Calculated properties

At the r²SCAN level, OsGa (Pm-3m) (on the lattice of FeGa) shows a mean distance to the nearest neighbour of 2.546 Å and a mean distance from the Os site to its 8 nearest neighbours of 2.546 Å. According to r²SCAN, Ta2Nb2VN5 (P3m1) has a density of states within about 0.2 eV of the Fermi level of 0.063 states/eV per atom. At the HSE06 level, Ti3Bi2 (R-3m) shows a calculated band gap of 0.00 eV. According to PBEsol, ScAuO2 (R-3m) has a calculated smallest direct gap of 1.831 eV.